Calculated properties

| compound | symmetry | lab value | method | result |
|---|---|---|---|---|
| IrSi₃BP₄ | P1 | - | PBE | calculated density 4.80 g/cm^3; atomisation energy per atom 4.92 eV/atom |
| LiV₂O₃(OH) | P2₁/m | - | r2SCAN+U+rVV10 | calculated density 3.98 g/cm^3 |
| cryolite-type Na₃MnF₆ | - | - | r2SCAN+U+rVV10 | calculated density 3.25 g/cm^3; formation energy ΔE_cp relative to the most competing phases -5 meV/atom |
| KAgPdBr6 | R3 | - | r2SCAN+rVV10 | calculated density 4.64 g/cm^3; formation energy ΔE_cp relative to the most competing phases 67 meV/atom; atomisation energy per atom 2.61 eV/atom |
| molybdenum rhenium silicide Mo₃Re₃Si₂ | R32 | - | r2SCAN | calculated density 13.07 g/cm^3; formation energy ΔE_cp relative to the most competing phases 147 meV/atom; atomisation energy per atom 6.22 eV/atom; density of states at the Fermi energy 0.54 per eV per atom |
| Nb-Rh-Zn compound NbRh₂Zn | Fm3̄m | - | r2SCAN | calculated density 10.32 g/cm^3; atomisation energy per atom 5.24 eV/atom; density of states at the Fermi energy 0.72 per eV per atom |
| YMoBO₆ | P2₁ | - | r2SCAN+rVV10 | calculated density 4.74 g/cm^3; atomisation energy per atom 6.58 eV/atom |
| Li₂CoGeS₄ | Pc | Li2CoGeS4 (orthorhombic): density 2.872 g/cm³ (calculated from X-ray cell) | r2SCAN | calculated density 2.86 g/cm^3; formation energy ΔE_cp relative to the most competing phases -8 meV/atom; atomisation energy per atom 3.86 eV/atom |